HSE06@PBE predicts that Cd2SrAs2 (space group C2/m) has a theoretical band-gap energy of 0.88 eV.

HSE06 gives TiSiC2 (space group P3m1) (+2% [0001] uniaxial strain, lateral dimensions fixed) a theoretical band-gap energy of 1.75 eV.

optB86b-vdW gives B2AlN3 (space group I-4m2) a theoretical band-gap energy of 3.25 eV.

AM05 gives layered RhLiO2 (+1.6% [11-20] uniaxial strain, lateral dimensions fixed) a theoretical band-gap energy of 1.28 eV.

GW (G₀W₀@PBE) predicts that ordered Ge0.5Si0.5C (space group P-4m2) has a theoretical band-gap energy of 2.21 eV.

HSE06@PBE gives Mg3NF3 (space group Pm-3m) (+1.2% (111) biaxial strain) a theoretical band-gap energy of 5.05 eV.

PW91 predicts that AlCu (space group P63/mmc) has a theoretical band-gap energy of 0.00 eV. In experiments on AlCu (body-centered orthorhombic), the band gap is 0 eV (metallic, no gap).

PBEsol predicts that PbCN2 (space group R-3m) (with the lattice vectors of CaCN2) has a theoretical band-gap energy of 0.55 eV.